Computed values

r²SCAN gives SmGdV$_{2}$O$_{8}$ [I-4m2] a mean Bader charge (Sm) of 2.29 e, a mean Bader charge (Gd) of 2.26 e, a mean Bader charge (V) of 2.27 e and a mean Bader charge (O) of -1.13 e.
r²SCAN gives V6RhAl [Pm-3] an absorption of a small sphere in water (400 to 700 nm) of 11 μm²/μm³ and an absorption of a small sphere in water (700 to 1350 nm) of 2.7 μm²/μm³.
r2SCAN+rVV10 gives AgCrP2S6 [P2/c] an electron mass (at 12° from c) of 2.6 m_e, an electron mass (at 12° from the normal to the bc plane) of 6.5 m_e and an electron mass (along b) of 48 m_e.
r2SCAN+rVV10 predicts that Y2Te3 [P21/m] has a volume of 35.1 Å³/atom.
r²SCAN gives SrZn$_{2}$F$_{6}$ [P-31m] a r2SCAN gap without the coupling of 5.37 eV.
r²SCAN predicts that Ga$_{2}$Al [C2/m] has an interband ε2 (3 eV) of 8.6 and an interband ε2 (5 eV) of 1.7.
r2SCAN+U+rVV10 gives CrV$_{3}$O$_{10}$ [P-4m2] a mean Bader basin volume (Cr) of 7.3 Å³, a mean Bader basin volume (V) of 6.9 Å³ and a mean Bader basin volume (O) of 14.4 Å³.
r²SCAN gives SrAuZn$_{2}$Al [I4mm] a quadrupole coupling size (Zn) of 3.80 MHz, a highest NQR line (Zn) of 1.14 MHz, a field gradient Vzz (Al) of 0.20 ×10²¹ V/m², a field gradient's asymmetry (Al) of 0.00, a quadrupole coupling size (Al) of 0.724 MHz and a highest NQR line (Al) of 0.217 MHz.